[r²SCAN+D3(BJ)] Sr2SCl2 (No. 166) (remark: without LO-TO splitting): top optical phonon = 242 cm⁻¹